Calculated properties

triclinic VHgO$_3$ (#2), two-dimensional structure, 2 ML by r²SCAN+D3(BJ) (remark: doubtful) => electron effective mass m* 4.83 m0
tetragonal Cu$_2$NpGe$_2$(100) (#139), 4.0 Å thick film by DFT (PBEsol) => magnetic moment 0.80 μB/atom
orthorhombic HgNa$_2$Br$_4$ (#65), neutral antisite Hg on the Na sublattice (Hg$_\text{Na}$), supercell size: 28 atoms by rMS-RPBEl => net μ$_{spin}$ per cell 1 μB, largest atomic spin magnetic moment 0.396 μB
monoclinic Bi$_2$SbAs$_5$Te$_6$ (#6) by SCAN+rVV10 (remark: doubtful: it relaxed to a cell whose proportions differ from the given one's by over 8%) => formation energy per atom 0.01 eV atom⁻¹